[r2SCAN+rVV10] W3MoS8 (P-6m2), (0001) surface, ending in S over Mo and, on the other side, ending in S over W, S, S, W, S, S and W: mean surface energy = 0.20 J/m², cleavage energy = 24.7 meV/Å², mean tensile surface stress averaged over directions = 0.0 N/m